DFT results

1. monoclinic TlRuCl6 (space group C2/c): r²SCAN+rVV10 mean Bader charge (Tl) 0.87 e, mean Bader charge (Ru) 1.52 e, mean Bader charge (Cl) -0.40 e